PBEsol run on CdZn₃SeTe₃ (R3m) finished: lowest optical phonon frequency at Γ (imaginary shown as negative) = 29.88 cm⁻¹
PBEsol+DMFT run on Mg₂Sc₂Ni (I4/mmm), under biaxial strain of +2% in the (001) plane finished: maximum PM-phase persistent d-shell moment = 0.069 Bohr magnetons, largest unscreened (instantaneous) d-shell local moment = 1.012 Bohr magnetons, ratio of the quasiparticle effective mass to the band mass = 1.083
PET-OMat-S (machine-learned potential) run on CuAl2AsTe2 (I-4m2) finished: cell volume per atom = 26.4 Å3/atom
r2SCAN+D4 run on Mg₂Hg₂Se₃Te (P3m1), under biaxial strain of -1% in the (0001) plane finished: theoretical lowest direct band-gap energy E_dir = 0.414 eV
PBEsol run on Ta₃Cr₂ (R-3m) (remark: without LO-TO splitting) finished: ω_max(Γ) = 258 cm⁻¹
HSE06 run on K₂CdSnS₄ (I-42m), under biaxial strain of +1% in the (110) plane finished: theoretical lowest direct band-gap energy E_dir = 3.146 eV
PET-MAD-S 1.6 (machine-learned potential) run on YAlH6 (R-3m) finished: lowest optical phonon frequency at Γ (imaginary shown as negative) = -244.7 cm⁻¹
rVV10 run on BeHg₃S₄ (I-42m) finished: bulk modulus K = 61 GPa
TM run on W₂Co₃Al (Cmmm), under biaxial strain of -1.2% in the (001) plane finished: mean density of states in a window of roughly ±0.2 eV centred on E_F = 0.745 states/eV per atom
r2SCAN run on MgMnSn (P4/nmm) finished: net magnetic moment μ = 1.31 μ_B/atom
r2SCAN run on YInSc₂B₂N₆ (Cm) (remark: doubtful) finished: conduction-band effective mass = 0.59 mₑ
HSE12 run on K₃ScCl₆ (R-3), +2.4% strain along [0001], no Poisson relaxation (remark: without LO-TO splitting) finished: ω_max(Γ) = 281 cm⁻¹
PET-MAD-S 1.6 (machine-learned potential) run on Ti₂TaNbC₄ (P4mm) finished: E_f = -0.92 eV/atom
PBEsol+DMFT run on V₈Pd (I4/mmm) finished: maximum PM-phase persistent d-shell moment = 0.253 Bohr magnetons, largest unscreened (instantaneous) d-shell local moment = 1.924 Bohr magnetons, ratio of the quasiparticle effective mass to the band mass = 1.302
PET-MAD-S 1.6 (machine-learned potential) run on diamond cubic Sn, under biaxial strain of +1.5% in the (001) plane finished: E_strained − E_unstrained = 2.399 meV per atom, average in-plane stress (tensile positive) = 0.762 GPa
r2SCAN run on AuCd (Pnma) finished: lowest optical phonon frequency at Γ (imaginary shown as negative) = 44.45 cm⁻¹